Pb3CdTe2S2 (#47) by hybrid DFT (HSE06) (remark: doubtful) -> electron effective mass 0.19 mₑ